Simulation summary

* β-Si₃N₄(0001) terminated with 6.0 NH₂ and 6.0 NH groups per nm², reaction N-Zr(C5H5)(NH2)2* + NH3 → N-Zr(NH2)3* + CpH (co-reactant's ligand exchange; following N-H* + ZrCp(NMe2)3 → N-Zr(C5H5)(NMe2)2* + HNMe2 and then N-Zr(C5H5)(NMe2)2* + NH3 → N-Zr(C5H5)(NH2)(NMe2)* + HNMe2 and then N-Zr(C5H5)(NH2)(NMe2)* + NH3 → N-Zr(C5H5)(NH2)2* + HNMe2; the grafted Zr is bonded to one NH of the surface), calculated in a cell of 1.50 square nanometers: HSE06-D3(BJ)//r²SCAN+rVV10 slab ε_LUMO referenced to the vacuum level (after the step, any evolved gas removed) -0.90 eV
* Fe adatom on Zn(0001): r²SCAN+rVV10 (remark: this method missed its lab check on barriers) lowest hopping diffusion barrier 0.051 eV
* amorphous InGaZnO₄ quenched at 270 K/ps, O atom (neighbours Ga at 1.86 Å (which has 4 O), Zn at 2.01 Å (4 O), Zn at 2.06 Å (4 O), In at 2.43 Å (4 O); 5.17 Å from the defect) at an O vacancy holding one H (charge 0; as H on metal; the missing O was bonded to 2 In and 2 Zn; nearest metals Zn at 1.7 Å, Zn at 1.8 Å, Ga at 2.7 Å, In at 2.7 Å and Ga at 3.3 Å): HSE06 on r²SCAN geometries (remark: a learned potential made the glass; it may ionize in a larger cell; this form is never the stable one in HSE06) atomic s spin population ρs in the PAW sphere 0.012 electrons, p-electron spin moment of the atom within its PAW sphere 0.058 electrons
* InGaZnO4 (R3m) with W on 4% of the In sites (4.9×10²⁰ cm⁻³), crystal with Ga and Zn in separate layers, periodic array of neutral dopants, at the undoped r2SCAN lattice, site symmetry 3m, no spin-orbit coupling: r²SCAN (remark: not checked against measurements; dopant states pin the Fermi level, so the carrier count is an estimate) W contribution to the conduction band minimum 4.7 %, CBM spin splitting (minority − majority) 0.042 eV
* amorphous In-Ga-O with In:Ga = 1:5, Ga atom (with a share of the trapped electrons; neighbours O at 1.93, 1.96 and 2.00 Å; nearest metal Ga at 2.62 Å; 1.3 Å from the defect) at an O vacancy (charge 0; the missing O was bonded to 1 In and 2 Ga; nearest metals Ga at 1.3 Å, Ga at 1.4 Å, In at 2.6 Å, Ga at 3.3 Å and In at 3.7 Å): LAK on r²SCAN geometries (remark: such values missed their lab check; a learned potential made the glass) ⁷¹Ga quadrupolar coupling constant C_Q -22.4 MHz, electric field gradient asymmetry parameter 0.41
* ZB GaAs, vacancy on the As sublattice next to a Sn atom occupying a Ga lattice site, ground-state structure at each charge state q: HSE relaxation volume at charge +2, Fermi level at the top of the valence band 11.1 Å3, charge-state +2 relaxation volume, Fermi level pinned to the conduction band edge 48.6 Å3, change in formation energy per unit tensile biaxial strain in the (001) plane for charge state +2 with the Fermi level at the valence band maximum -58 meV/%, lowest slope of formation energy vs. tensile strain among defect orientations, uniaxial stress along [110], charge +2, Fermi level at the valence band maximum -39 meV/%, max. dE_f/dε over orientations (uniaxial stress ∥ [110], tensile ε > 0, q = +2, EF = E_VBM) -17 meV/%
* SiH₂Cl adsorbed on the Cl-precovered (8.0 nm⁻²), Si-terminated (112) surface of tetragonal WSi₂, 1.24 nm² of surface per periodic cell: r²SCAN+rVV10//rev-vdW-DF2 (remark: the same calculation in rev-vdW-DF2 missed its lab check on clean surfaces; the surface itself rearranges; the layer rearranges into a higher form than its reference, and a lower one may exist; the layer has a lower arrangement that the search missed; may include a further rebuilding of the surface) formation energy w.r.t. SiH₄(g) + HCl(g) + H₂(g) -1.16 eV, ΔΔE_ads vs. clean surface (positive = weaker binding) 0.64 eV
* amorphous Ga-Zn oxide (Ga:Zn = 1:2), Zn atom (bonded to 4 O; 3.82 Å from the defect) at an O vacancy (charge 0; the missing O was bonded to 3 Ga and 1 Zn; nearest metals Ga at 1.6 Å, Ga at 1.7 Å, Ga at 2.1 Å, Zn at 2.4 Å and Ga at 3.1 Å): r²SCAN (remark: not checked against measurements; a learned potential made the glass; with the core hole its sign may differ) initial-state Zn 1s binding energy relative to the average for zinc in the defect-free film 0.35 eV, Zn 1s binding energy shift in the initial-state approximation, relative to the same atom without the defect 0.00 eV
* pristine Rh(111), ordered monolayer of the phosphonic acid C11H25O4P (R-PO(OH)2 → RPO3H* + ½ H2, R = 11-hydroxyundecyl), 3.22 molecules/nm², 1 per cell: optB88-vdW on rev-vdW-DF2 geometries (remark: not checked against measurements; noisy by about 0.05 eV) bare-substrate work function 5.47 eV
* tantalum aluminum carbide Ta₂AlC (No. 194), Mo diffusion via vacancies, substituting for Al, as a complex with a vacant Al site: PBEsol on r²SCAN geometries (remark: not checked against measurements) binding energy of the solute–vacancy pair (positive values mean binding) -0.03 eV
* amorphous InGaZnO_x (In/Ga/Zn molar ratio 1/1/4), O atom (bonded to 4 Zn; 3.74 Å from the defect) at an O vacancy holding one H (charge +1; as H on metal; the missing O was bonded to 1 Ga and 2 Zn; nearest metals Ga at 1.8 Å, Zn at 2.1 Å, Zn at 2.8 Å, Zn at 3.2 Å and Zn at 3.3 Å): r²SCAN (remark: such values missed their lab check; a learned potential made the glass) C_Q(¹⁷O) 3.10 MHz, electric field gradient asymmetry parameter 0.53
* amorphous In-Zn-O with In:Zn = 1:5, Zn atom (bonded to 4 O at 1.96 to 2.06 Å), quenched structure 6, no defects: HSE06 on r²SCAN geometries (remark: such values missed their lab check; a learned potential made the glass) nuclear quadrupole coupling constant C_Q of ⁶⁷Zn 20.2 MHz
* iridium silicide IrSi (No. 62), Fe diffusion via vacancies, Ir sublattice, paired with V_Ir, lattice parameters b < a < c: optB86b-vdW on r²SCAN geometries (remark: not checked against measurements; an upper bound; activation energies built on it missed their lab check) migration energy along [010] 2.52 eV, upper limit of the migration energy within the (100) plane 2.78 eV, upper bound on the migration barrier for three-dimensional diffusion 3.00 eV, peak energy of the highest impurity–vacancy exchange step, measured from the most strongly bound impurity–vacancy pair 2.48 eV
* polar orthorhombic (Pca21) Hf₀.₅Zr₀.₅O₂ with Sr on 6.25% of the cation sites and Ta on 12.5% of the cation sites, zero pressure, one Hf₁₃Zr₁₃Ta₄Sr₂O₆₄ SQS: GGA-PBEsol mean static dielectric constant at fixed strain 27.6, low-frequency dielectric constant along [100], the long axis, at constant strain 22.7, εb at fixed strain (static) 31.6, κ along the polar axis c (static, fixed strain) 28.4
* wurtzite AlN, Zn atom occupying an Al lattice site next to a Ca atom occupying an Al lattice site, ground-state structure at each charge state q: DD-r²SCAN (remark: not checked against measurements) minimum principal component of the elastic dipole tensor for q = 0 (positive = expansive) 16.8 eV, intermediate principal elastic dipole component, charge 0 (sign convention: positive = expansive) 24.0 eV, largest eigenvalue of the defect force-dipole tensor at charge 0 (positive when the defect expands the lattice) 24.4 eV
* beta-Ga2O3 (C2/m), Fe on Ga's site next to N on O's site, charge +1, spin 5/2, on the Ga site with 6 O at a mean 2.00 Å and the O site with 3 Ga at a mean 1.87 Å, about Cs symmetry, nucleus: N with 1 O at 1.51 Å, 2 Ga at 1.96 Å and 1 Fe at 2.09 Å, part of the defect, 2.09 Å from the atom with the most spin: DD-PBE0 on HSE06 geometries isotropic hyperfine parameter A_iso of ¹⁴N 8.68 MHz, axial part b of the ¹⁴N hyperfine interaction (A∥ = a_iso + 2b) 1.33 MHz, CQ(¹⁴N) 8.27 MHz, site spin magnetisation (Voronoi-cell integration) 0.100 electrons
* SiCl₄(ads) → SiCl₃(ads) + Cl(ads) on iPr-dad-precovered (0.6 nm⁻²) Co/Si-terminated CoSi(100), 1.56 nm² cell, iPr-dad: 1,4-diisopropyl-1,4-diazabutadiene: harmonic transition-state theory on r²SCAN+rVV10//rev-vdW-DF2 (remark: the same calculation in rev-vdW-DF2 missed its lab check on clean surfaces' barriers; any barrier to entering the layer is left out; DFT didn't follow the whole path; the slab's lower magnetic state isn't used; may be too fast, as any rise to the separated fragments isn't counted) log₁₀ of the reaction probability per gas-surface collision at 300 °C, without blocking by the layer -0.2
* reaction MoHCp(CO)3* → MoCp(CO)3* + H* on Mo(110) precovered with 9.1 NH per nm², 1.75 nm² of surface per periodic cell: rev-vdW-DF2 (remark: this method missed its lab check on clean surfaces' barriers; the layer has a lower arrangement that the search missed; no saddle was found on the path) maximum energy along the proposed reaction path, relative to the gas-phase reactant -4.01 eV, highest energy along the proposed pathway minus the clean-surface value, both relative to the gas phase 1.46 eV
* the gas-phase protolysis WH(CH3O)Cp2 + CH3OH → W(CH3O)2Cp2 + H2: ωB97X-D3(BJ) W–O internuclear separation for the new bond in the first-listed product 2.02 angstrom, Mayer bond order of the first product's new tungsten–oxygen bond 0.87, Hirshfeld partial charge on the W atom of the first product 0.45 e, new H-H bond length (product 2) 0.76 angstrom, Mayer bond index for the second product's new H-H bond 1.00
* vitreous Hf₂Si₂O₅N₂, one H2O molecule, static structure, most stable location in one simulation box, center-to-nearest-atom distance in undisturbed glass: 2.15 Å, shortest contact: H···O 1.29 Å: r²SCAN+rVV10 (remark: a learned potential made the glass; for the intact gas, which may also react with the glass) 7th highest harmonic frequency of the guest (host atoms fixed) 580 cm^-1, 8th highest harmonic frequency of the guest (host atoms fixed) 400 cm^-1, 9th highest harmonic frequency of the guest (host atoms fixed) 220 cm^-1
* GaN, layered hexagonal, buckling suppressed by constraint, cation-site dopants Ca (16.7%) and Si (16.7%), epitaxial constraint: wurtzite-phase (0001), biaxial strain 0%, single quasirandom configuration, Ga₃₂Ca₈Si₈N₄₈: r²SCAN (remark: not checked against measurements) energy referenced to the wurtzite film 496.4 meV per formula unit
* polar orthorhombic (Pca21) HfO2 with Sr on 3.12% of the cation sites and compensating vacancies on 1.56% of the O sites, (001) film at +2% biaxial strain, one quasi-random Hf31SrO63 cell, uniform polarization reversal with the polar and spacer layers swapping roles: r²SCAN (remark: the same calculation in r2SCAN+rVV10 missed its lab check; real films switch at far lower fields) intrinsic coercive field from the maximum slope of the switching path, forward 22.1 MV/cm, intrinsic coercive field from the maximum slope of the switching path, backward 13.2 MV/cm
* substitutional fluorine impurity (F_O) in an amorphous oxide of In and Ga in the atomic ratio 1:2, averaged over 3 sites with the defect anion coordinated by 2 In and 1 Ga, EF at the CBM, referenced to ½F₂ and ½O₂: HSE (remark: a learned potential made the glass; not checked against measurements; some sites trap no further electrons) defect formation energy, q = +1 -0.59 eV
* amorphous In-Ga-Zn oxide (In:Ga:Zn = 10:1:1), In atom (with a share of the trapped electrons; neighbours O at 2.20, 2.29, 2.30, 2.37 and 2.38 Å; nearest metal Ga at 2.80 Å; 2.0 Å from the defect) at an O vacancy with one H 3.3 Å away (charge -1; as H on metal; the missing O was bonded to 2 Ga and 1 Zn; the metals nearest to the vacant site are Ga at 1.6 Å, In at 2.0 Å, Ga at 2.2 Å, Zn at 3.3 Å and In at 3.7 Å): LAK on r²SCAN geometries (remark: such values missed their lab check, which had only other elements; a learned potential made the glass; it may ionize in a larger cell; metals trap two of the electrons, and in HSE06 such forms are almost never as stable as charge +1; includes a lasting rearrangement of the glass) ¹¹⁵In nuclear quadrupole coupling constant (C_Q) -153 MHz, electric field gradient asymmetry parameter 0.68
* reaction HI* → H* + I* on Ru(0001) precovered with 1.3 PhEt per nm², 1.59 nm² cell, PhEt: ethylbenzene: harmonic transition-state theory on rev-vdW-DF2 (remark: this method missed its lab check on clean surfaces' barriers; any barrier to entering the layer is left out) log₁₀ of the reaction probability per gas-surface collision at 300 °C, without blocking by the layer 0.0
* CO adsorbed on Si-terminated HfSi(210) (axes b < c < a): detailed balance with unit sticking on rev-vdW-DF2 (remark: this method missed its lab check on binding energies) base-10 logarithm of the desorption rate constant in s⁻¹ at 200 °C 1.8, base-10 logarithm of the desorption rate constant in s⁻¹ at 300 °C 4.3, base-10 logarithm of the desorption rate constant in s⁻¹ at 400 °C 6.0
* tantalum nitride TaN (No. 187), Bi diffusion via vacancies, substituting for N, as a complex with a vacant N site: optB86b-vdW on r²SCAN geometries (remark: not checked against measurements; a structure wasn't relaxed in its final electronic state) binding energy of the solute–vacancy pair (positive values mean binding) 0.52 eV
* gas-phase silylation reaction RuCl₄ + SiHCl₃ → Ru(SiCl₃)Cl₃ + HCl: ωB97X-D3(BJ) (remark: a ground state's spin is unsure) reacting Ru-Cl bond length in reactant 1 2.16 angstrom, Mayer bond order of the reacting Ru-Cl bond in the first reactant 1.10, Hirshfeld charge q_Ru in reactant 1 0.51 e
* (101) face of α-cristobalite (SiO₂) bearing 4.9 single silanols (≡Si–OH) per square nanometre, reaction O-SiH2(NHtBu)* + HCOOH → O-SiH2(O2CH)* + tBuNH2 (co-reactant's ligand exchange; following O-H* + SiH2(NHtBu)2 → O-SiH2(NHtBu)* + tBuNH2; the grafted Si is bonded to one O of the surface), calculated in a cell of 1.63 square nanometers: rev-vdW-DF2//r²SCAN+rVV10 (remark: not checked against measurements; the by-product is still bonded) reaction energy from isolated reactants to adsorbed products (before desorption) -0.37 eV, volatile by-product desorption energy 0.43 eV
* protolytic elimination of HCl from RhCl₃ + H₂O₂ to form Rh(OOH)Cl₂ in the gas phase: transition-state theory with Eckart tunneling on PBE0-D3(BJ)//ωB97X-D3(BJ) (remark: the same calculation in ωB97M-V missed its lab check on rates; a ground state's spin is unsure; overstated, as the saddle lies below the reactants) log10 of the high-pressure-limit rate constant (cm³ molecule⁻¹ s⁻¹) at 100 °C -10.3, log10 of the high-pressure-limit rate constant (cm³ molecule⁻¹ s⁻¹) at 200 °C -10.9, log10 of the high-pressure-limit rate constant (cm³ molecule⁻¹ s⁻¹) at 300 °C -11.4, log10 of the high-pressure-limit rate constant (cm³ molecule⁻¹ s⁻¹) at 400 °C -11.8
* non-crystalline Ta₂O₅ carrying 4.7 OH per nm² of surface, C atom (bonded to 2 O and C) of intact adsorbed acetic acid, coverage 0.79 × 10¹⁴ cm⁻²: PBEsol ΔSCF on r²SCAN+rVV10 geometries (remark: its lab check passed, but had no case like this; one small patch, and a learned potential made the glass; the surface is metastable, as it has a lower form; at best metastable, as a reacted form is lower; less sure, as electrons probably drifted into a level that the hole pulls down) C 1s binding energy (referenced to the vacuum level of the adsorbate-free surface, calibrated to one measured line) 293.98 eV
* ordered Mg₀.₅Zn₀.₅O (No. 26), Mo interstitial, atomically ordered alloy: DD-RSH-CAM (remark: a lower state may be missing; less sure for a partly filled d or f shell; the host's gap may be too wide; this method missed its lab check) charge-state transition level (3+/2+) referenced to the VBM 3.77 eV, charge-state transition level (3+/2+) under the CBM 1.96 eV